DFT results

Formula, Symmetry, Case, Functional, Result
NaMg7Hg23BS32, Cm, -, HSEsol, V/N 23.9 Å³/atom
Bi1 Cu1 O3, "R3c, #161", -, r2SCAN, ρ 9.09 g/cm^3; E_compound − E_competing phases 64 meV atom⁻¹; cohesive energy 3.86 eV per atom
Be4 Co1 Cu1 O6, "P6_3/mmc, #194", -, r2SCAN+U, V/N 7.8 Å³/atom
Ni1 Sb2 Ta1, "Pnma, #62", -, r2SCAN, compression modulus 133 GPa
Co2 Fe1, "P4/mmm, #123", dilute Cu impurity, r2SCAN, dilute heat of solution of Cu 0.23 eV; enthalpy of solution of Cu at saturation 0.23 eV; change in supercell volume due to one Cu atom 0.4 Å³; heat of solution at saturation minus that from the element 0.00 eV
alpha-LiAlO2, "R-3m, #166", -, PBE0, net magnetic moment μ 0.00 μ_B/atom
BaMn2Co4As4, I4/mmm, -, r2SCAN, ρ 7.13 g/cm^3; E_compound − E_competing phases 80 meV atom⁻¹; cohesive energy 3.98 eV per atom; DOS at the Fermi level 0.54 per eV per atom
P2 Sn1 Zn1, "Pmc2_1, #26", -, r2SCAN, net magnetic moment μ 0.00 μ_B/atom